Calculated properties

When Ce-doped SnO₂ (P42/mnm, 3.12% of Sn sites substituted, 8.6×10²⁰ cm⁻³) (periodic dopants in charge state q = 0, undoped lattice parameters from r2SCAN, w/o SOC) is calculated with DFT-r2SCAN (remark: the same calculation in HSE06 missed its lab check), the calculated doping-induced band gap change between the host-like band edges is 0.194 eV.

We ran RPA@PBEsol//r2SCAN+rVV10 on EtSH adsorbed on amorphous Al2O3 with 7.2 OH per nm² (coverage 0.90 per nm², intact) (remark: not checked against measurements; one small patch, and a learned potential made the glass; the surface is metastable, as it has a lower form) and found that its electronic adsorption energy ΔE_ads, exothermic negative is -0.61 eV.

We ran optB88-vdW//rev-vdW-DF2 on the reaction Al(CH3)Cl* → Al(CH3)* + Cl* on Al-terminated RuAl(100) (remark: the same calculation in rev-vdW-DF2 missed its lab check) and found that its E_TS − E_IS, with the adsorbed reactant as initial state is 0.55 eV.

When an isolated pair of neutral Rh and Ba atoms (lowest electronic state found, the interaction energy over the bare nuclei's repulsion) is calculated with scalar-relativistic r2SCAN (remark: not checked against measurements), the screening function at an interatomic distance of 0.35 Å is 0.0887, the screening function at an interatomic distance of 0.4 Å is 0.0702, the screening function at an interatomic distance of 0.45 Å is 0.0571, the screening function at an interatomic distance of 0.5 Å is 0.0469, the screening function at an interatomic distance of 0.6 Å is 0.0317 and the screening function at an interatomic distance of 0.7 Å is 0.0214.